[ωB97M-V/SMD//B3LYP-D4 with no outer waters] aqueous [Zr(C₂H₃O₂)(OH)₂(H₂O)₅]⁺ ion, dodecahedral, singlet, ligand bound by 1 carboxyl O; ligand, in any protonation state: acetate: ligand carboxyl O–Zr Wiberg bond order = 0.45, lowest Zr–OH Wiberg bond index = 0.81, max. WBI(Zr–OH) = 0.84, Zr–Ow Wiberg bond index (min) = 0.27, largest Zr–water Wiberg bond order = 0.32